Simulation summary

formula  space group  case  functional  calculated E_LUMO − E_HOMO [eV]  total spin moment per cell [μ_B]  largest atomic spin magnetic moment [μ_B]
K₂MgC₂O₆  R3̄m, No. 166  neutral hydrogen interstitial defect, 33-atom cell  sX-LDA  3.021  1  0.400